DFT results

Rb2AgHg2Cl8 (space group C2/m) was studied in r²SCAN+rVV10, where its heat of formation equals -1.3 eV atom⁻¹.